Calculated properties

- (01-12) Nd₄O₅Se surface (space group P-3m1): RPBE adsorption energy of C by RPBE 4.18 eV
- In₂CrTe₄ (space group P-3m1): r2SCAN+rVV10 (remark: the magnetic order is undecided) largest atomic moment 3.73 μB, magnetisation 0.20 T, size of the spin polarisation at Fermi level 67 %, lead of parallel spins over the best other order 0.0 meV per magnetic atom
- rocksalt PbSe (space group Fm-3m): HSE theoretical band gap 0.8 eV [expt.: band gap = 0.27 eV (cubic, 300 K)]
- (10-14) corundum-type In₂O₃ surface: r²SCAN surface energy 1.5 J/m2
- Li8MgNi (space group P4mm): r²SCAN (remark: the magnetic order is undecided) magnetic moment 0.0 μB/atom
- AlSbO₃ (space group P6₃22): r2SCAN+rVV10 shear modulus 35 GPa, Young's modulus 86 GPa
- Li₃V(SO₄)₃ (space group P-1): r²SCAN bulk modulus 21 GPa
- (110) CoIrB₄ surface (space group Pmm2): RPBE (remark: on (110), nearest to B) barrier to splitting gaseous CO2 in RPBE 0.73 eV
- Mg₃Ti₂O₇ (space group Cmc2₁): r²SCAN magnetic moment 0.0 μB/atom
- (03-31) Nb₉O surface (space group P-3m1): r²SCAN surface energy 2.2 J/m2
- Y5Si3 (space group P63/mcm): r²SCAN bulk modulus 75 GPa
- Cd8Al11Sn8As27 (space group I-4m2): r2SCAN+rVV10 volume 26 Å³/atom